Simulation summary

Task: estimate the HSE result for ZnAuTi₄ (110) (P4/mmm, no. 123) (d_slab = 8.5 Å).
Answer: density of states within about 0.2 eV of the Fermi level 0.785 states/eV per atom

Task: estimate the r²SCAN result for Ni₅Co (11-20) (P-6m2, no. 187) (d_slab = 7.3 Å).
Answer: density of states within about 0.2 eV of the Fermi level 0.950 states/eV per atom, spin polarisation near the Fermi level -73.17 % and largest spin moment on one atom 2.174 μB

Task: estimate the r²SCAN result for Co₄Fe₅ (I4/mmm, no. 139).
Answer: density of states within about 0.2 eV of the Fermi level 0.441 states/eV per atom, spin polarisation near the Fermi level -42.66 %, shear modulus (Hill average) 108.3 GPa, Young's modulus (Hill average) 274.2 GPa, elastic constant C11 289.1 GPa and elastic constant C12 152.4 GPa

Q: What does r²SCAN give for a film with its surfaces parallel to the (311) planes of Ag (ca. 10 Å thick)?
A: The density of states within about 0.2 eV of the Fermi level is 0.262 states/eV per atom.

Q: What does r2SCAN+SOC give for Ru₅TaTi₄ (P4/mmm, no. 123) (remark: doubtful)?
A: The density of states within about 0.2 eV of the Fermi level is 0.406 states/eV per atom.

Task: estimate the GGA-PBEsol result for the (100) surface of ZrPt7Ge2 (I4/mmm) (6.0 Å film).
Answer: density of states within about 0.2 eV of the Fermi level 0.508 states/eV per atom

Task: estimate the LDA result for the (10-10) surface of Sc2SbS (R-3m) (9.9 Å film).
Answer: density of states within about 0.2 eV of the Fermi level 0.597 states/eV per atom

Q: What does HISS give for Cu₂NiCo (11-20) (R-3m, no. 166) (d_slab = 3.7 Å) (remark: doubtful: the cells may be in different spin or electronic states, so their differences needn't come from the stated change)?
A: The density of states within about 0.2 eV of the Fermi level is 0.255 states/eV per atom, the spin polarisation near the Fermi level is -8.03 % and the largest spin moment on one atom is 2.252 μB.

Q: What does HSE12s give for Ni₅Pt₆P (001) (Immm, no. 71) (d_slab = 11.5 Å)?
A: The density of states within about 0.2 eV of the Fermi level is 0.301 states/eV per atom, the spin polarisation near the Fermi level is -11.92 % and the largest spin moment on one atom is 1.683 μB.

Task: estimate the r²SCAN result for NaCl-type CeN (110) (d_slab = 5.3 Å) (remark: doubtful: two programs disagree under PBEsol).
Answer: density of states within about 0.2 eV of the Fermi level 2.372 states/eV per atom

Q: What does r2SCAN+SOC give for CuNb₂Si₂ (100) (Immm, no. 71) (d_slab = 5.5 Å)?
A: The density of states within about 0.2 eV of the Fermi level is 1.034 states/eV per atom.

Task: estimate the GGA-PBEsol result for Zn₂CuTa (P4/mmm, no. 123).
Answer: density of states within about 0.2 eV of the Fermi level 0.371 states/eV per atom, mean Fermi velocity 6.628 10⁵ m/s, shear modulus (Hill average) 68.57 GPa, Young's modulus (Hill average) 179.2 GPa, elastic constant C11 253.3 GPa and elastic constant C12 100.3 GPa

Q: What does rev-vdW-DF2+SOC give for the (11-20) surface of UCu2P2 (P-3m1) (3.8 Å film)?
A: The density of states within about 0.2 eV of the Fermi level is 1.219 states/eV per atom, the largest spin moment on one atom is 1.748 μB and the largest orbital moment on one atom, in size is 2.376 μB.

Q: What does GGA-PBEsol give for the (110) surface of RuFe2Al3 (P4/mmm) (6.2 Å film)?
A: The density of states within about 0.2 eV of the Fermi level is 1.044 states/eV per atom, the spin polarisation near the Fermi level is -56.99 % and the largest spin moment on one atom is 1.998 μB.

Q: What does GGA-PBEsol give for Zr₄HfC₄ (I4/m, no. 87)?
A: The density of states within about 0.2 eV of the Fermi level is 0.264 states/eV per atom, the shear modulus (Hill average) is 143.3 GPa, the Young's modulus (Hill average) is 345.8 GPa, the elastic constant C11 is 397.0 GPa, the elastic constant C12 is 90.83 GPa and the elastic constant C13 is 86.67 GPa.

Q: What does GGA-PBEsol give for Ni₂Ti₃Si₄ (C2/m, no. 12)?
A: The density of states within about 0.2 eV of the Fermi level is 0.451 states/eV per atom, the shear modulus (Hill average) is 78.05 GPa, the Young's modulus (Hill average) is 202.5 GPa, the Poisson's ratio (Hill average) is 0.297, the longitudinal speed of sound in a polycrystal is 7.236 km/s and the transverse speed of sound in a polycrystal is 3.887 km/s.